Compound	Space group	System	Theory	Remark	Result
HfTi5Sn4	P4/m	+1.5% biaxial strain in the (001) plane, other dimensions held	r²SCAN	-	density of states within about 0.2 eV of the Fermi energy 0.870 states/eV per atom; E_strain 7.052 meV per atom; mean biaxial stress (tension positive) 3.982 GPa
NPtTi2V	P4/mmm	(110) in-plane biaxial strain of -1.5%	rVV10	-	density of states within about 0.2 eV of the Fermi energy 0.705 states/eV per atom; E_strain 7.988 meV per atom; mean biaxial stress (tension positive) -6.340 GPa
Mo8Ir	I4/mmm	-	PBEsol	-	density of states within about 0.2 eV of the Fermi energy 1.000 states/eV per atom
MgCuSTe	P4/mmm	at 1.5 GPa	SCAN	-	density of states within about 0.2 eV of the Fermi energy 0.392 states/eV per atom; Fermi-surface average of v_F 5.142 10⁵ m/s
delta′-NbN	P63/mmc	+2.25% shear strain between [0001] and [1-100]	optB88-vdW	-	density of states within about 0.2 eV of the Fermi energy 0.209 states/eV per atom; Fermi-surface average of v_F 4.337 10⁵ m/s; E_strain 3.365 meV per atom; tangential stress 4.447 GPa
Ge3Se4	C2/m	(010) in-plane biaxial strain of -1.6%	PBEsol	-	density of states within about 0.2 eV of the Fermi energy 0.349 states/eV per atom; E_strain 3.748 meV per atom; mean biaxial stress (tension positive) -1.497 GPa
PtRuW2	P4/mmm	-	r2SCAN-L	doubtful	density of states within about 0.2 eV of the Fermi energy 0.489 states/eV per atom
AuCo2Sn	P4/mmm	-	MVS	-	density of states within about 0.2 eV of the Fermi energy 1.165 states/eV per atom; Fermi-surface average of v_F 2.536 10⁵ m/s; near-E_F spin polarization -66.19 %; maximum spin magnetic moment on a single atom 1.394 Bohr magnetons
Cd4IrAuIn2	P-6m2	-	HSE06	-	density of states within about 0.2 eV of the Fermi energy 0.209 states/eV per atom
BaSb	Fm-3m	-	vdW-DF-cx	-	density of states within about 0.2 eV of the Fermi energy 1.432 states/eV per atom; Fermi-surface average of v_F 4.008 10⁵ m/s; relative energy vs. the P-62m polymorph 258.5 meV per atom
C3Si2	Imma	+2.4% (010) biaxial strain, out-of-plane dimension fixed	r2SCAN+D3(BJ)-ATM	doubtful: the k-mesh, or the interpolation on it, may be too coarse	density of states within about 0.2 eV of the Fermi energy 0.216 states/eV per atom
Al4CuLa2Pd3	P-4m2	-	vdW-DF-cx	doubtful	density of states within about 0.2 eV of the Fermi energy 0.719 states/eV per atom